Computed values

1. amorphous 58.9Al2O3–28P2O5–13.1SiO2 (mol%): r²SCAN+rVV10 (remark: a learned potential made the glass) density 2.87 g/cm³
2. amorphous Si55Y31Al14 oxynitride with 31% N: HSE06 (remark: a learned potential made the glass) calculated gap with tail states 4.536 eV
3. amorphous Si0.53Mg0.24B0.23O1.301N0.23: r²SCAN with HSE06's shift (remark: a learned potential made the glass) calculated Tauc gap 6.125 eV, refractive index at 633 nm 1.586
4. amorphous Ge17Se55Te28: r²SCAN+rVV10 (remark: a learned potential made the glass; this method failed its lab check; its conductivities tend to be low) Allen-Feldman thermal conductivity at 300 K 0.123 W/(m K), thermal diffusivity at 300 K 0.101 mm²/s
5. amorphous 80.2ZrO2–19.8Al2O3 (mol%): r²SCAN+rVV10 (remark: a learned potential made the glass) harmonic heat capacity (100 K) 0.182 J/(g K), harmonic heat capacity (150 K) 0.297 J/(g K), harmonic heat capacity (200 K) 0.391 J/(g K), harmonic heat capacity (250 K) 0.463 J/(g K), harmonic heat capacity (300 K) 0.516 J/(g K), harmonic heat capacity (400 K) 0.585 J/(g K)
6. amorphous Al2SiO5, Ge on Al's site, mean over sites: HSE06 (remark: this method missed its lab check; a learned potential made the glass; HSE06 spreads holes too much in silica) vertical level above valence band (charge 0 to +1) 1.26 eV, vertical level below conduction band (charge 0 to +1) 4.48 eV, vertical level above valence band (charge 0 to -1) 5.27 eV, vertical level below conduction band (charge 0 to -1) 0.46 eV, vertical level above valence band (charge -1 to 0) 1.20 eV, vertical level below conduction band (charge -1 to 0) 4.54 eV
7. amorphous 54ZnO–30GeO2–16SnO2 (mol%): r²SCAN+rVV10 (remark: a learned potential made the glass) mean Born charge (Ge) 3.48 e, mean Born charge (O) -1.94 e, mean Born charge (Sn) 3.93 e, mean Born charge (Zn) 2.18 e
8. amorphous Si0.77Mg0.23O1.423N0.232: a learned potential density 2.522 g/cm³, number density 75.743 atoms/nm³, mean coordination of the cations 4.142
9. amorphous Ge20Sb15Te37Se28: r²SCAN+rVV10 (remark: a learned potential made the glass) harmonic heat capacity (100 K) 0.187 J/(g K), harmonic heat capacity (150 K) 0.214 J/(g K), harmonic heat capacity (200 K) 0.226 J/(g K), harmonic heat capacity (250 K) 0.232 J/(g K), harmonic heat capacity (300 K) 0.235 J/(g K), harmonic heat capacity (400 K) 0.239 J/(g K)
10. amorphous Fe76B14Zr10: r²SCAN (remark: a learned potential made the glass) harmonic heat capacity (500 K) 0.448 J/(g K), harmonic heat capacity (600 K) 0.455 J/(g K)
11. amorphous Ga40O60, platinum-for-gallium substitution (PtGa), mean over sites: HSE06 (remark: this method missed its lab check; a learned potential made the glass; often inside a band) vertical level above valence band (charge 0 to -1) 4.01 eV, vertical level below conduction band (charge 0 to -1) -0.26 eV, vertical level above valence band (charge -2 to -3) 4.50 eV, vertical level below conduction band (charge -2 to -3) -0.74 eV
12. amorphous Si0.56La0.36Al0.08O1.407N0.248: r²SCAN+rVV10 (remark: a learned potential made the glass) Cahill-Pohl minimum thermal conductivity at 300 K 0.96 W/(m K), Cahill-Pohl minimum thermal conductivity at high temperature 1.1 W/(m K), longitudinal speed of sound 5.44 km/s, transverse speed of sound 2.88 km/s